Calculated properties

[ωB97M-V//ωB97X-D3(BJ)] gas-phase dissociation SnH2Et2⁻ → SnHEt2 + H⁻ (remark: not checked against measurements; the ion is at best metastable): ΔE of dissociation at 0 K = 1.81 eV
[ωB97M-V//ωB97X-D3(BJ)] gas-phase fragmentation of the rearranged ReI₅⁺ cation to I⁺ and neutral ReI₄ (remark: not checked against measurements; far from the other functionals; includes a large, rough spin-orbit shift; a ground state's spin is unsure): ΔE of dissociation at 0 K = 3.21 eV
[ωB97M-V//ωB97X-D3(BJ)] gas-phase dissociation Ge(OH)(acac)⁺ → Ge(OH) + acac⁺ (rearranged), acac: acetylacetonato (remark: not checked against measurements): ΔE of dissociation at 0 K = 4.29 eV
[ωB97M-V//ωB97X-D3(BJ)] BBr(SH)⁻ formation by gas-phase elimination of atomic Br from BBr₂(SH)⁻ (remark: not checked against measurements): ΔE of dissociation at 0 K = 3.34 eV
[ωB97M-V//ωB97X-D3(BJ)] gas-phase dissociation GaEt3⁻ → GaEt2⁻ + C2H5 (remark: not checked against measurements; the ion is at best metastable): ΔE of dissociation at 0 K = 1.85 eV
[ωB97M-V//ωB97X-D3(BJ)] gas-phase dissociation Si(iBu)Cl2⁻ → SiCl2 + iBu⁻ (remark: not checked against measurements): ΔE of dissociation at 0 K = 4.07 eV
[ωB97M-V//ωB97X-D3(BJ)] Ga(GeH₃)Cl⁻ formation by gas-phase elimination of atomic Cl from Ga(GeH₃)Cl₂⁻ (remark: not checked against measurements): ΔE of dissociation at 0 K = 3.42 eV
[ωB97M-V//ωB97X-D3(BJ)] gas-phase dissociation GeMe2Cl⁻ → GeMeCl⁻ + CH3 (remark: not checked against measurements): ΔE of dissociation at 0 K = 2.74 eV
[ωB97M-V//ωB97X-D3(BJ)] gas-phase dissociation SiMe2(NEtMe)⁻ → SiMe2 + NEtMe⁻ (remark: not checked against measurements): ΔE of dissociation at 0 K = 3.10 eV
[ωB97M-V//ωB97X-D3(BJ)] gas-phase dissociation Mo(allyl)(CO)2⁺ → Mo(CO)2⁺ + allyl (remark: not checked against measurements; far from the other functionals): ΔE of dissociation at 0 K = 3.01 eV
[ωB97M-V//ωB97X-D3(BJ)] the gas-phase dissociation Mo(allyl)⁻ → Mo⁻ + allyl (remark: not checked against measurements; a ground state's spin is unsure): ΔE of dissociation at 0 K = 1.72 eV
[ωB97M-V//ωB97X-D3(BJ)] unimolecular decomposition of the free SiHFClBr cation to Br + SiHFCl⁺ (remark: not checked against measurements): ΔE of dissociation at 0 K = 1.09 eV
[ωB97M-V//ωB97X-D3(BJ)] gas-phase dissociation Sc(SiMe3)Cl2⁻ → ScCl2⁻ + SiMe3 (remark: not checked against measurements): ΔE of dissociation at 0 K = 2.45 eV
[ωB97M-V//ωB97X-D3(BJ)] gas-phase reaction FeH₂⁻ → FeH + H⁻ (remark: not checked against measurements): ΔE of dissociation at 0 K = 3.04 eV
[ωB97M-V//ωB97X-D3(BJ)] the gas-phase dissociation CF3CF2CH3⁺ → C2F5⁺ + CH3, parent molecule: 1,1,1,2,2-pentafluoropropane (remark: not checked against measurements): ΔE of dissociation at 0 K = 2.01 eV
[ωB97M-V//ωB97X-D3(BJ)] the gas-phase dissociation Zn(SiMe3)2⁺ → Zn(SiMe3)⁺ + SiMe3 (remark: not checked against measurements): ΔE of dissociation at 0 K = 1.75 eV